Simulation summary

SnNiY (Pnma), r2SCAN structure, axes b < a < c; LAK + Boltzmann transport with a constant mean free path (remark: the same calculation in r2SCAN missed its lab check; so anisotropic that a polycrystal's value can lie far from the mean); apparent carrier concentration from the magnitude of the mean Hall coefficient at 295 K 2.40 ×10²² cm⁻³; μ_H/λ at 295 K (mean free path λ in nm) 1.47 cm²/Vs
Ir2LaGe2 (P4/nmm), r2SCAN structure; r²SCAN+SOC + Boltzmann transport with a constant mean free path (remark: the same calculation in r2SCAN missed its lab check; so anisotropic that a polycrystal's value can lie far from the mean); apparent carrier concentration from the magnitude of the mean Hall coefficient at 295 K 3.12 ×10²² cm⁻³; μ_H/λ at 295 K (mean free path λ in nm) 1.16 cm²/Vs
TiLaGe3 (P63/mmc), r2SCAN structure; PBEsol + Boltzmann transport with a constant mean free path (remark: the same calculation in r2SCAN missed its lab check); apparent carrier concentration from the magnitude of the mean Hall coefficient at 295 K 1.09 ×10²² cm⁻³; μ_H/λ at 295 K (mean free path λ in nm) 1.65 cm²/Vs
CsCu4S3 (P4/mmm), r2SCAN structure; r²SCAN + Boltzmann transport with a constant mean free path (remark: this method missed its lab check; so anisotropic that a polycrystal's value can lie far from the mean); apparent carrier concentration from the magnitude of the mean Hall coefficient at 295 K 1.15 ×10²² cm⁻³; μ_H/λ at 295 K (mean free path λ in nm) 1.77 cm²/Vs
α-WB (I41/amd), r2SCAN structure; r²SCAN + Boltzmann transport with a constant mean free path (remark: this method missed its lab check); apparent carrier concentration from the magnitude of the mean Hall coefficient at 295 K 5.99 ×10²² cm⁻³; μ_H/λ at 295 K (mean free path λ in nm) 0.994 cm²/Vs
L12 LuAl3, r2SCAN structure; PBEsol + Boltzmann transport with a constant mean free path (remark: the same calculation in r2SCAN missed its lab check); apparent carrier concentration from the magnitude of the mean Hall coefficient at 295 K 4.54 ×10²² cm⁻³; μ_H/λ at 295 K (mean free path λ in nm) 1.09 cm²/Vs
jacutingaite (Pt2HgSe3), r2SCAN structure; r²SCAN+SOC + Boltzmann transport with a constant mean free path (remark: the same calculation in r2SCAN missed its lab check); apparent carrier concentration from the magnitude of the mean Hall coefficient at 295 K 0.239 ×10²² cm⁻³; μ_H/λ at 295 K (mean free path λ in nm) 3.08 cm²/Vs
HfIrSn (P-62m), r2SCAN structure; r²SCAN + Boltzmann transport with a constant mean free path (remark: this method missed its lab check; so anisotropic that a polycrystal's value can lie far from the mean; numerically unsure, as it hardly conducts in one direction); apparent carrier concentration from the magnitude of the mean Hall coefficient at 295 K 0.148 ×10²² cm⁻³
Cu2As (P4/nmm), r2SCAN structure; HSE06 + Boltzmann transport with a constant mean free path (remark: the same calculation in r2SCAN missed its lab check); apparent carrier concentration from the magnitude of the mean Hall coefficient at 295 K 8.49 ×10²² cm⁻³; μ_H/λ at 295 K (mean free path λ in nm) 0.689 cm²/Vs
CdPd5As (P4/mmm), r2SCAN structure; PBEsol + Boltzmann transport with a constant mean free path (remark: the same calculation in r2SCAN missed its lab check); apparent carrier concentration from the magnitude of the mean Hall coefficient at 295 K 2.70 ×10²² cm⁻³; μ_H/λ at 295 K (mean free path λ in nm) 1.56 cm²/Vs
AlAgLi2 (F-43m), r2SCAN structure; r²SCAN+SOC + Boltzmann transport with a constant mean free path (remark: the same calculation in r2SCAN missed its lab check); apparent carrier concentration from the magnitude of the mean Hall coefficient at 295 K 10.2 ×10²² cm⁻³; μ_H/λ at 295 K (mean free path λ in nm) 0.689 cm²/Vs
Nb3AsTe3 (P63/m), r2SCAN structure; r²SCAN+SOC + Boltzmann transport with a constant mean free path (remark: the same calculation in r2SCAN missed its lab check; so anisotropic that a polycrystal's value can lie far from the mean); apparent carrier concentration from the magnitude of the mean Hall coefficient at 295 K 0.273 ×10²² cm⁻³; μ_H/λ at 295 K (mean free path λ in nm) 4.12 cm²/Vs
Chevrel-phase Mo6YS8 (R-3), r2SCAN structure; r²SCAN + Boltzmann transport with a constant mean free path (remark: this method missed its lab check; so anisotropic that a polycrystal's value can lie far from the mean); apparent carrier concentration from the magnitude of the mean Hall coefficient at 295 K 0.349 ×10²² cm⁻³; μ_H/λ at 295 K (mean free path λ in nm) 3.76 cm²/Vs
PbMg2 (Pnma), r2SCAN structure, axes b < a < c; LAK + Boltzmann transport with a constant mean free path (remark: the same calculation in r2SCAN missed its lab check); apparent carrier concentration from the magnitude of the mean Hall coefficient at 295 K 1.55 ×10²² cm⁻³; μ_H/λ at 295 K (mean free path λ in nm) 1.61 cm²/Vs
mitrofanovite Pt3Te4, r2SCAN structure; PBEsol + Boltzmann transport with a constant mean free path (remark: the same calculation in r2SCAN missed its lab check; without dispersion, so weakly bound layers or chains may lie too far apart; so anisotropic that a polycrystal's value can lie far from the mean); apparent carrier concentration from the magnitude of the mean Hall coefficient at 295 K 1.85 ×10²² cm⁻³; μ_H/λ at 295 K (mean free path λ in nm) 1.62 cm²/Vs
Ta5B6 (Cmmm), r2SCAN structure, axes a < c < b; HSE06 + Boltzmann transport with a constant mean free path (remark: the same calculation in r2SCAN missed its lab check); apparent carrier concentration from the magnitude of the mean Hall coefficient at 295 K 2.20 ×10²² cm⁻³; μ_H/λ at 295 K (mean free path λ in nm) 2.17 cm²/Vs
D019 Ir3W, r2SCAN structure; r²SCAN+SOC + Boltzmann transport with a constant mean free path (remark: the same calculation in r2SCAN missed its lab check); apparent carrier concentration from the magnitude of the mean Hall coefficient at 295 K 18.0 ×10²² cm⁻³; μ_H/λ at 295 K (mean free path λ in nm) 0.303 cm²/Vs
NaTl-type AlLi, r2SCAN structure; LAK + Boltzmann transport with a constant mean free path (remark: the same calculation in r2SCAN missed its lab check; the mean Hall coefficient's sign depends on the scattering that is assumed); apparent carrier concentration from the magnitude of the mean Hall coefficient at 295 K 5.06 ×10²² cm⁻³; μ_H/λ at 295 K (mean free path λ in nm) 0.230 cm²/Vs
NiPdAs (P-62m), r2SCAN structure; r²SCAN+SOC + Boltzmann transport with a constant mean free path (remark: the same calculation in r2SCAN missed its lab check); apparent carrier concentration from the magnitude of the mean Hall coefficient at 295 K 14.7 ×10²² cm⁻³; μ_H/λ at 295 K (mean free path λ in nm) 0.327 cm²/Vs
IrAl3 (P63/mmc), r2SCAN structure; r²SCAN+SOC + Boltzmann transport with a constant mean free path (remark: the same calculation in r2SCAN missed its lab check); apparent carrier concentration from the magnitude of the mean Hall coefficient at 295 K 3.04 ×10²² cm⁻³; μ_H/λ at 295 K (mean free path λ in nm) 0.731 cm²/Vs
Co3ZrB2 (R-3m), r2SCAN structure; r²SCAN + Boltzmann transport with a constant mean free path (remark: this method missed its lab check; the bands' parts of the mean Hall coefficient nearly cancel, so unequal scattering could change even its sign; so anisotropic that a polycrystal's value can lie far from the mean); apparent carrier concentration from the magnitude of the mean Hall coefficient at 295 K 4.82 ×10²² cm⁻³; μ_H/λ at 295 K (mean free path λ in nm) 0.749 cm²/Vs
LiCaPb (P-6m2), r2SCAN structure; HSE06 + Boltzmann transport with a constant mean free path (remark: the same calculation in r2SCAN missed its lab check); apparent carrier concentration from the magnitude of the mean Hall coefficient at 295 K 0.425 ×10²² cm⁻³; μ_H/λ at 295 K (mean free path λ in nm) 4.23 cm²/Vs
NaCl-type ZrP, r2SCAN structure; HSE06 + Boltzmann transport with a constant mean free path (remark: the same calculation in r2SCAN missed its lab check); apparent carrier concentration from the magnitude of the mean Hall coefficient at 295 K 3.36 ×10²² cm⁻³; μ_H/λ at 295 K (mean free path λ in nm) 1.95 cm²/Vs
La3TlC (Pm-3m), r2SCAN structure; r²SCAN+SOC + Boltzmann transport with a constant mean free path (remark: the same calculation in r2SCAN missed its lab check); apparent carrier concentration from the magnitude of the mean Hall coefficient at 295 K 1.10 ×10²² cm⁻³; μ_H/λ at 295 K (mean free path λ in nm) 1.56 cm²/Vs